- ordered InSe0.5S0.5 in #186, atomically thin sheet, 1 layer thick: PBE+D3(BJ) enthalpy of formation -0.48 eV per atom
- Co2HfSi2 in I4/mmm, (100) surface, 3.7 Å film: MACE-MPA-0 (machine-learned potential) E_surf 2.35 J m-2
- AlBN2 in P3m1, (11-20) surface, 8.6 Å film: PW91 valence band maximum below the vacuum level 5.17 eV
- TaNbMo2O11 in #160, atomically thin sheet, 2-layer slab: PBE+D3(BJ) average nearest-neighbour interatomic distance 1.813 Å, z_max − z_min of the atomic positions 17.65 Å, average layer spacing d_avg 8.459 Å
- SbPbAsO6(11-20) surface in #149, 7.8 Å thick: r2SCAN computed Eg 3.08 eV
- ZrTa5C6 in P-3m1: PET-OMat-S (machine-learned potential) enthalpy of formation -0.70 eV per atom
- YAuH2O4 in #6: MACE-MPA-0 (machine-learned potential) enthalpy of formation -1.53 eV per atom
- Hf3SSe2Te3 in #8, atomically thin sheet, 2-layer slab: vdW-DF-cx (remark: doubtful) WF 4.84 eV
- AlIn4GaSe6, atomically thin sheet: PBE (remark: doubtful) CBM depth below vacuum 4.34 eV
- CaMgF4 in #123: PW91 mixing energy relative to CaF2 and MgF2 in the Fm-3m structure 43.64 meV/atom
- hexagonal diamond (carbon), (10-10) surface, 8.7 Å film with H-terminated surfaces: r2SCAN+D4 CBM depth below vacuum 0.49 eV
- HfZr3S12, sheet: PBEsol computed Eg 0.97 eV
- ordered PbSe0.5Te0.5(001) surface in #2, 14.5 Å thick: HSE06@PBE CBM depth below vacuum 3.42 eV
- galena (lead(II) sulfide) in #225, Se dopant on a S site, site fraction 1/16: PBE unit-cell parameter a 6.027 Å, doped-site bond distance d_avg, averaged over the 6 nearest neighbours 3.059 Å, relative change in volume per atom 0.681 %
- ordered AlSb0.75As0.25 in #215, neutral interstitial As, 32-atom cell, chemical potentials of the pure elements: MACE-MPA-0 (machine-learned potential) E_form 1.90 eV
- ordered Hf0.5Zr0.5O2 in #11, neutral Li in an interstitial position, 24 atoms/cell: PBE largest displacement of a host atom 0.317 Å
- ScVC2(10-10) surface in #166, 3.5 Å thick: PBE average nearest-neighbour interatomic distance 1.918 Å, distance between the top and bottom atomic planes of the slab 2.593 Å, separation of the closest pair of atoms 1.539 Å
- BaFe2Se3 in Cmcm, neutral Se vacancy (4-fold site), 24-atom cell: PBEsol (remark: doubtful) DOS within ~0.4 eV of EF 0.695 states/eV per atom, near-EF spin polarization 2.03 %, total spin magnetic moment of the cell 5.304 μB, largest local spin magnetic moment μ_spin 2.299 μB
- ordered Hg0.5Mg0.5Te(11-20) surface in #160, 9.2 Å thick: HSE06@PBE valence band maximum below the vacuum level 5.78 eV
- MnIn2O4 in Fd-3m: LDA (remark: not the ground state; doubtful) DOS within ~0.4 eV of EF 0.043 states/eV per atom, near-EF spin polarization 73.25 %
- ordered Ge0.25Si0.75(11-20) surface in #160, 9.7 Å film with H-terminated surfaces: HSE06@PBE computed Eg 1.65 eV
- ordered Sn0.4Ge0.6Se0.4Te0.4S0.2 in #8: PBEsol average bond length from Te to its 6 closest atoms 3.044 Å, average bond length from S to its 6 closest atoms 2.898 Å
- HfZr2N3 in P21/m, (100) surface, 16.8 Å film: PBE E_surf 2.48 J m-2
- Cu3Au-type TaIr3, neutral Ir-site vacancy, 32 atoms/cell: r2SCAN average outward displacement of the defect's nearest neighbors -0.025 Å, largest displacement of a host atom 0.069 Å